Computed values

## RuLa2Si (R3m), neutral ruthenium vacancy (V_Ru), 28 atoms per supercell
r2SCAN+SOC results
remark: doubtful: the average over energy may be far from the value at the Fermi level itself, and can even change the other way
N(E) within ~0.4 eV of EF: 0.995 states/eV per atom

## Ti3HfC2 (P6_3/mmc), neutral hafnium vacancy (V_Hf), 48-atom cell, μi = μi(pure element)
r2SCAN results
ΔEf: 2.62 eV